{"compound": "scheelite-type lanthanum arsenate", "system": "point defect Zr_La, under the most favorable growth conditions for the defect", "method": "r²SCAN with HSE06 band edges", "remark": "further charges may be stable", "E_f(q = +1, E_F = E_VBM) [eV]": -1.89, "E_f(q = 0, E_F = E_VBM) [eV]": 2.59, "E_f(q = -1, E_F = E_VBM) [eV]": 6.09}
{"compound": "Ba2SrO3 (101)", "space_group": "#71", "system": "terminated by BaO over SrO", "method": "r2SCAN meta-GGA", "direction-averaged surface stress (tensile positive) [N/m]": 0.7}
{"compound": "Sr2MgH6", "space_group": "#164", "system": "point defect Mg_i, in equilibrium with the competing phases the host would decompose into", "method": "r²SCAN with HSE06 band edges", "remark": "further charges may be stable", "E_f(q = +2, E_F = E_VBM) [eV]": -4.43}
{"compound": "Ba4AgAuO6", "space_group": "#63", "system": "point defect Au_i", "method": "HSE06 hybrid DFT", "remark": "further charges may be stable", "(+/0) CTL above the VBM [eV]": 2.03, "(+/0) CTL below the CBM [eV]": 1.03, "(0/−) CTL above the VBM [eV]": 2.12, "(0/−) CTL below the CBM [eV]": 0.94}
{"compound": "CaF2", "system": "Frenkel pair of F, fluorite-type", "method": "RPA+ on r²SCAN's orbitals", "formation energy for non-interacting defects with full formal charges [eV]": 2.66}
{"compound": "LaFe2Si2 (103)", "space_group": "#139", "system": "terminated by Fe over Si", "method": "r2SCAN meta-GGA", "specific surface energy [J m⁻²]": 1.3}
{"compound": "rutile zinc fluoride", "space_group": "#136", "system": "neutral point defect V_F, at the F-rich extreme", "method": "r2SCAN meta-GGA", "defect formation energy [eV]": 5.8}
{"compound": "Ni9O10", "space_group": "P-1", "system": "(1-10) surface, ending in O over Ni, O, Ni and O", "method": "r²SCAN+U", "out-of-plane displacement of outer oxygen atoms (positive away from the slab centre) [angstrom]": -0.06}
{"compound": "rock-salt ScS", "space_group": "Fm-3m", "system": "dilute P solute", "method": "r2SCAN meta-GGA", "remark": "it replaces S", "ΔH_sol at saturation [eV]": 0.05, "solute relaxation volume [Å³ per solute atom]": 3.2}
{"compound": "ordered Ga0.5Al0.5Sb", "space_group": "#160", "system": "point defect Mg_Al, under the most favorable growth conditions for the defect", "method": "r²SCAN+rVV10 with HSE06 band edges", "E_f(q = 0, E_F = E_VBM) [eV]": 0.90, "E_f(q = -1, E_F = E_VBM) [eV]": 0.93}
{"compound": "Zn3Si4O10(OH)2", "space_group": "#2", "method": "r²SCAN+rVV10", "formation energy [eV/atom]": -2.4}
{"compound": "TiSnO4", "space_group": "#109", "system": "point defect F_O, Wyckoff position 8b at (0, 0.2, 0.24)", "method": "r²SCAN with HSE06 band edges", "remark": "further charges may be stable", "emission linewidth at room temperature for hole capture by the 0 charge state [eV]": 0.63}